diamond-cubic germanium, Y on a lattice site (YGe), at the measured lattice, charge 0, spin 1/2, about C3v symmetry, nucleus: Ge with 3 Ge at 2.41 to 2.61 Å and 1 Y at 2.69 Å, 3.51 Å from the atom with the most spin, mean of 3 alike
functional: r2SCAN on HSE06 geometries
remark: this charge is never the stable one; probably depends on the cell's size; sensitive to the k-mesh
net spin within the atom's Voronoi cell: 0.056 electrons

alpha-quartz silicon dioxide, Hg on the Si site (HgSi), charge +1, spin 3/2, about C1 symmetry, nucleus: Si with 4 O at 1.59 to 1.69 Å, 3.96 Å from the atom with the most spin
functional: PBEsol on HSE06 geometries
remark: a lower, rearranged state exists; the ground state is unsure
net spin within the atom's Voronoi cell: -0.006 electrons

monoclinic zirconium oxide in P21/c, no. 14, complex of Nb on the Zr site and N on the O site (NbZr–NO), charge +1, spin 1/2, on the O site with 3 Zr at a mean 2.09 Å, about C1 symmetry, nucleus: Nb with 6 O at 1.91 to 2.23 Å and 1 N at 2.02 Å, part of the defect, 2.02 Å from the atom with the most spin
functional: r2SCAN on HSE06 geometries
remark: this charge is never the stable one
net spin within the atom's Voronoi cell: -0.025 electrons

HfZrO4 in Pc, C on O's site next to Ti on Hf's site, polar orthorhombic phase, Hf and Zr in alternate (001) planes, charge +1, spin 1/2, on the O site with 2 Hf and 1 Zr at a mean 2.11 Å, about C1 symmetry, nucleus: Hf with 6 O at 2.10 to 2.29 Å and 1 C at 2.29 Å, 2.29 Å from the atom with the most spin
functional: DD-PBE0 on HSE06 geometries
remark: this charge is never the stable one
net spin within the atom's Voronoi cell: 0.055 electrons

monoclinic gallia, S on the O site (SO), charge +3, spin 1/2, on the O site with 3 Ga at a mean 1.91 Å, about C1 symmetry, nucleus: Ga with 5 O at 1.89 to 2.03 Å and 1 S at 2.51 Å, 2.51 Å from the atom with the most spin
functional: DD-PBE0 on HSE06 geometries
remark: this charge is never the stable one
net spin within the atom's Voronoi cell: 0.012 electrons

α-aluminium oxide in R-3c, no. 167, Ru interstitial (Ru_i), charge +1, spin 1/2, about Ci symmetry, nucleus: Ru with 6 O at 2.08 to 2.23 Å and 2 Al at 2.23 to 2.24 Å, part of the defect and with the most spin
functional: PBEsol on HSE06 geometries
net spin within the atom's Voronoi cell: 0.716 electrons

hexagonal La2O3 in P-3m1, Hf on La's site next to Y on La's site, charge 0, spin 1/2, about C1 symmetry, nucleus: La with 7 O at 2.37 to 3.14 Å, with the most spin
functional: r2SCAN on HSE06 geometries
net spin within the atom's Voronoi cell: 0.137 electrons

wurtzite aluminium nitride in P63mc, no. 186, complex of Zn on the Al site and Ti on the Al site (ZnAl–TiAl), charge -1, spin 1/2, about Cs symmetry, nucleus: Ti with 4 N at 1.90 to 2.10 Å, part of the defect and with the most spin
functional: DD-PBE0 on HSE06 geometries
net spin within the atom's Voronoi cell: 0.875 electrons

C in Fd-3m, Si on C's site next to a vacancy of C, charge -1, spin 1/2, about C2h symmetry, nucleus: C with 4 C at 1.54 to 1.56 Å, 2.49 Å from the atom with the most spin, mean of 4 alike
functional: r2SCAN on HSE06 geometries
net spin within the atom's Voronoi cell: 0.011 electrons

BN in F-43m, C on B's site next to a vacancy of B, charge +1, spin 3/2, about Cs symmetry, nucleus: B with 4 N at 1.52 to 1.59 Å, 4.08 Å from the atom with the most spin, mean of 2 alike
functional: HSE
net spin within the atom's Voronoi cell: -0.006 electrons
s contribution to the site's PAW-sphere spin magnetisation: -0.004 electrons
PAW-sphere p spin population of the atom: -0.012 electrons

hafnium dioxide in Pca21, no. 29, complex of Sc on the Hf site and F on the O site (ScHf–FO), charge +1, spin 1/2, on the O site with 3 Hf at a mean 2.10 Å, about C1 symmetry, nucleus: Sc with 6 O at 2.08 to 2.27 Å and 1 F at 2.15 Å, part of the defect, 2.27 Å from the atom with the most spin
functional: PBEsol on HSE06 geometries
remark: a lower, rearranged state exists; the electron may be partly the host's own
net spin within the atom's Voronoi cell: -0.006 electrons

beta-trisilicon tetranitride, complex of O on the N site and Hf on the Si site (ON–HfSi), charge 0, spin 1/2, on the N site with 3 Si at a mean 1.73 Å, about Cs symmetry, nucleus: Si with 1 O at 1.70 Å and 3 N at 1.70 to 1.75 Å, 2.96 Å from the atom with the most spin
functional: PBEsol on HSE06 geometries
remark: this charge is never the stable one
net spin within the atom's Voronoi cell: 0.021 electrons